Computed values

perovskite CaTiO3 with 2 interstitial H and 1 Ca vacancy in 8 formula units, lowest arrangement found, stress-free, space group P1, pseudocubic axes a ≤ b ≤ c by PBEsol (remark: not checked against measurements; the perovskite cell's tilts and polarity may come from its cation order) -> mean metal–anion–metal bridging angle between octahedra 152.3 degrees, largest departure of a unit-cell angle from 90° 1.0 degrees
HfZrO4 (Pc), F on O's site next to N on O's site, polar orthorhombic phase, Hf and Zr in alternate (001) planes, charge +1, spin 1/2, on the O site with 1 Hf and 2 Zr at a mean 2.11 Å and the O site with 2 Hf and 1 Zr at a mean 2.11 Å, about C1 symmetry, nucleus: Zr with 6 O at 2.03 to 2.30 Å and 1 N at 2.22 Å, 2.22 Å from the atom with the most spin by PBEsol on HSE06 geometries (remark: this charge is never the stable one) -> atomic spin population (Voronoi partitioning) -0.005 electrons
tetragonal ordered Mg0.5Zn0.5Se (P-4m2), manganese at an interstitial site, atomically ordered alloy by HSE06 -> Mn–Se nearest-neighbour bond length for charge +1 2.43 Å
amorphous InZnO_x (In/Zn = 2/1), O atom (bonded to 2 In and 1 Zn; 3.04 Å from the defect) at an O vacancy holding two H (charge +2; as one H on metal and a hydroxyl; the missing O was bonded to 2 In and 2 Zn; nearest metals Zn at 2.2 Å, In at 2.2 Å, Zn at 2.3 Å, In at 2.6 Å and In at 2.9 Å) by LAK on r2SCAN geometries (remark: such values missed their lab check; a learned potential made the glass; includes a lasting rearrangement of the glass) -> ¹⁷O quadrupolar coupling constant C_Q 4.95 MHz
P_Si + H near the SiO2/Si(001) interface (model 3), 3.4 angstroms inside the silicon from interface 1 by HSE06 (remark: one site in one model; not checked against measurements) -> passivation energy E_pass vs. molecular H2 (EF = Ev + Eg/2 of Si, exothermic if negative) 0.59 eV
amorphous InGaO_x (In/Ga = 1/2), Ga atom (with a share of the trapped electrons; neighbours O at 1.87, 1.92 and 1.95 Å; nearest metal Ga at 2.49 Å; 3.81 Å from the defect) at interstitial H (charge -1; as a hydroxyl; nearest metals Ga at 2.4 Å, In at 2.6 Å, Ga at 2.7 Å, Ga at 2.8 Å and Ga at 3.1 Å) by LAK on r2SCAN geometries (remark: such values missed their lab check; a learned potential made the glass; metals trap two of the electrons, and in HSE06 such forms are almost never as stable as charge +1; includes a lasting rearrangement of the glass) -> C_Q(⁷¹Ga) -32.5 MHz, EFG asymmetry parameter η 0.40
the aqueous cleavage of the Si-O bond of Si(OH)3-OSiH3 (a cluster model of SiO2) by H3PO4, 1 further explicit water, etchant at 1 mol/L, associative path by r2SCAN-D4/SMD//B3LYP-D4 (remark: this method missed its lab check) -> Gibbs free energy of the product complex relative to the separated reactants at 25 °C 23.7 kJ mol⁻¹
cubic Ir (iridium) (Fm-3m), decohesion at a (111) layer of tantalum atoms substituting for iridium, 3.91 Ta atoms/nm² (1 per 4 primitive surface cells), charge-neutral supercell, cleaved between atomic layers 2.22 Å apart by RPBE on rescaled r2SCAN geometries (remark: the same calculation in r2SCAN missed its lab check) -> E_seg per Ta atom (bulk → relaxed cleavage surface, negative values weaken cohesion) 0.39 eV, relative change in relaxed work of separation with respect to the pure crystal 5.8 %
GaAs(100)-(2×2), ending in As-S pairs, band of the As-S stretch of S bonded to As and two Ga (one mode per cell), cell covering 1.3 square nanometres by rev-vdW-DF2 -> bond length averaged over the stretching bonds 2.373 Å
H-terminated 4H-SiC(0001) (one H per top Si) with 9.2 H per nm² replaced by Br, reaction H(surface) + HBr(g) → Br(surface) + H2(g), simulation cell with a 0.98 nm² cross-section parallel to the surface by (RPA+rSE)@PBEsol//r2SCAN+rVV10 (remark: r2SCAN+rVV10 missed its lab check on metals; a rebuilt layer, which a real surface needn't reach; on the hexagonally stacked one of this polytype's two terraces) -> average reaction energy from zero to this coverage -0.44 eV
all-amorphous Al2O3-on-InGa3Zn2O8 stack, O atom (bonded to 3 Al at 1.77 to 1.84 Å; 3.1 Å from the defect's centre; 3.4 Å into the amorphous Al2O3 from the interface) at an O vacancy (charge 0; 1.2 Å into the amorphous Al2O3 from the interface) in a stack by r2SCAN ΔSCF on HSE06 geometries (remark: atoms' shifts narrowly missed their lab check; one small model of the interface; includes a wider rearrangement of the stack; atoms move off their sites) -> O 1s binding energy shift relative to the average inside the defect-free amorphous Al2O3 0.05 eV
hydroxylated monoclinic HfO2(001), with 7.6 bridging OH per nm², then modified (OH replaced by F: 0.9 per nm²), recoil ejection of F from the surface, kick along the outward normal to the F atom, which has 2 F-Hf bonds to the surface and lies 0.60 Å below the highest atom, 1.06 nm² cell at 0 K by r2SCAN (remark: not checked against measurements) -> neutral F removal energy at frozen geometry 7.32 eV
interstitial H near the interfaces of ZrO2 over SiO2 on Si(001), interface 2 (first one between SiO2 and ZrO2), 2.1 Å into a-SiO2, bonded to 1 O (charge +1) or 1 Zr (charge -1) by HISS (remark: one site in one model; the same calculation in HSE06 missed its lab check) -> ε(+1/-1) − E_VBM, Si 0.49 eV
gaseous RhCp(OH2), name: aqua(cyclopentadienyl)rhodium by binary-encounter-Bethe (BEB) theory on G0W0 levels//ωB97X-D3(BJ) (remark: not checked against measurements) -> total electron impact ionisation cross-section at 8 eV 0.803 Å², total electron impact ionisation cross-section at 10 eV 2.53 Å², total electron impact ionisation cross-section at 12 eV 4.36 Å², total electron impact ionisation cross-section at 15 eV 7.41 Å², total electron impact ionisation cross-section at 20 eV 12.2 Å², total electron impact ionisation cross-section at 30 eV 18.8 Å²
amorphous GaZnO_x (Ga/Zn = 1/1), O atom (bonded to 2 Ga and 1 Zn; 2.84 Å from the defect) at interstitial H (charge -1; as a hydroxyl; nearest metals Ga at 2.4 Å, Zn at 2.5 Å, Zn at 2.5 Å, Ga at 2.8 Å and Ga at 3.0 Å) by HSE06 on r2SCAN geometries (remark: such values missed their lab check; a learned potential made the glass; metals trap two of the electrons) -> ¹⁷O quadrupolar coupling constant C_Q 5.26 MHz
bare TiN(100), Ti atom (in C9H21O3Ti; bonded to 3 O, and to N of the surface) of the adsorbed product of the step Ti(OiPr)4 → Ti(OiPr)3* + OiPr*, coverage 0.86 per nm² by r2SCAN ΔSCF on r2SCAN+rVV10 geometries (remark: not checked against measurements; not fully relaxed in its magnetic state; the product may have lower forms; less sure for a transition metal in a compound) -> core-level Ti 2p3/2 binding-energy shift (relative to Ti bonded to 4 O in gaseous Ti(OiPr)4, after adding the adsorbate-free surface's work function) -4.88 eV, initial-state part of the Ti 2p3/2 shift (relative to Ti bonded to 4 O in gaseous Ti(OiPr)4, after adding the adsorbate-free surface's work function) -1.17 eV, final-state (screening) part of the Ti 2p3/2 shift (relative to Ti bonded to 4 O in gaseous Ti(OiPr)4, after adding the adsorbate-free surface's work function) -3.71 eV
trigonal V2N (divanadium nitride) (P-31m), hafnium diffusing by the vacancy mechanism, substituting for V, as a complex with a vacant V site by RPBE on r2SCAN geometries (remark: the same calculation in r2SCAN missed its lab check) -> extrinsic diffusion activation energy (fixed vacancy concentration) 2.29 eV
amorphous In-Ga-Zn oxide (In:Ga:Zn = 1:2:1), O atom (bonded to 1 In, 1 Ga and 2 Zn at 1.88 to 2.37 Å), defect-free, quenched sample 5 by r2SCAN with semicore states (remark: such values missed their lab check; a learned potential made the glass) -> ¹⁷O quadrupolar coupling constant C_Q -2.55 MHz
hexagonal Co (cobalt metal) (P63/mmc), He–vacancy complex, ferromagnetic, equilibrium vacancy concentration, 1 bar He, no compound formation by PBEsol on rescaled RPBE geometries (remark: not checked against measurements) -> log10 of the helium solubility (atoms per host atom) at 100 °C -64.2, log10 of the helium solubility (atoms per host atom) at 400 °C -38.2, log10 of the helium solubility (atoms per host atom) at 800 °C -26.2
V2AlC (P63/mmc), Cr on Al's site by r2SCAN (remark: not checked against measurements) -> defect formation energy of dissolved Cr, chemical potentials fixed by bulk Cr and bulk Al 1.45 eV
Si(100)-2×1 surface saturated with H–Si–Si–OH dimers, all oriented the same way within a row, Ti atom (bonded to 4 I, and to O of the surface) of intact adsorbed TiI4, adsorbate coverage of 0.85 per nm² by PBEsol ΔSCF on r2SCAN+rVV10 geometries (remark: not checked against measurements; the surface is metastable, as it has a lower form; less sure, as electrons probably drifted into a level that the hole pulls down; less sure for a transition metal in a compound) -> core-level Ti 2p3/2 binding-energy shift (relative to Ti bonded to 4 I in gaseous titanium tetraiodide) -2.21 eV
bare Si0.5Ge0.5(001)-2×1, band of the symmetric Si-H stretch of SiH2 bonded to two Si (one mode per cell) at the reacting site after the step Si2H6(g) → Si2H5* + H* (at the two atoms of one dimer (bare Si and bare Si)), cell covering 2.5 square nanometres by PBEsol (remark: not checked against measurements; the product may have lower forms; rough, from few k-points) -> absolute IR intensity A per cell (E ∥ surface, both directions summed) 18 km/mol
bixbyite indium sesquioxide (Ia-3), indium vacancy paired with a nitrogen substitutional on oxygen, charge state 0, S = 1, In site with 6 O neighbors at 2.19 Å on average, approximate C1 symmetry by PBEsol on HSE06 geometries -> total spin population on the In atoms 0.11 electrons, total spin population on the N atoms 1.11 electrons, total spin population on the O atoms 0.78 electrons
α-SnO (P4/nmm), N on O's site next to interstitial H, charge 0, atom: Sn with 1 N at 2.18 Å and 3 O at 2.18 to 2.28 Å, 2.2 Å from the defect by HSE06 ΔSCF on r2SCAN geometries (remark: such values missed their lab check, which had only other elements) -> Sn 3d BE shift vs. pristine crystal -0.27 eV